DFT results

compound	case	method	remark	ΔBE(Y 3d5/2) vs. the substrate peak [eV]
fluorinated bixbyite Y₂O₃(111) at a bridging F coverage of 3.1 nm⁻²	surface Y atom (bonded to 5 O, and to Cl of the adsorbate; 1.5 Å below the adsorbate-free surface's top heavy atom) beside reacted SiMe3Cl (split into C3H9Si (on O) and Cl (on Y)), coverage 0.52 per nm²	PBEsol ΔSCF on r²SCAN+rVV10 geometries	its lab check passed, but had no case like this; other products may be lower; less sure for a transition metal in a compound	0.17